Simulation summary

According to rev-vdW-DF2//PBE0-D3(BJ), the gas-phase reaction MoCp(CO)2(NO) → MoCp(CO)(NO) + CO (remark: the same calculation in ωB97M-V missed its lab check; a ground state's spin is unsure) has a Δ$_r$H(298 K) of 231.1 kJ mol⁻¹.
According to r²SCAN, F substituting for O (FO) in tungsten(VI) oxide (P2$_1$/c) (4e position, CN = 2 (W), average neighbour distance 1.91 Å) has a QTAIM charge of the F atom with the defect in the +1 charge state of -0.73 e.
At the scalar-relativistic CCSD(T) level, a neutral Fe atom interacting with a neutral Tl atom in vacuum (lowest state found, referenced to the free atoms) (remark: not checked against measurements; lacks spin-orbit coupling, which matters here; less sure, as one determinant describes the pair poorly) shows an interaction energy ΔE$_{int}$ at 1.4 Å of 35.52 eV, an interaction energy ΔE$_{int}$ at 1.5 Å of 23.25 eV, an interaction energy ΔE$_{int}$ at 1.6 Å of 15.22 eV and an interaction energy ΔE$_{int}$ at 1.8 Å of 6.059 eV.
According to ωB97M-V//ωB97X-D3(BJ), the gas-phase dissociative ionization e⁻ + AlMe2(NiPr2) → AlMe(NiPr2) + CH3⁺ + 2 e⁻ (remark: not checked against measurements) has an E$_{th}$ (thermochemical, 0 K) of 13.43 eV.